compound	space group	functional	result
SnHgK2Te4	I-42m	r2SCAN+rVV10	V/N 33.8 Å³ per atom
AlPt2Li	I4/mmm	r2SCAN meta-GGA	bulk modulus B0 172 GPa